Simulation summary

[r²SCAN] BaSr2Ca3 (P4/mmm), neutral nitrogen at an interstitial site, periodic cell with 24 atoms: maximum host-atom displacement = 0.766 angstrom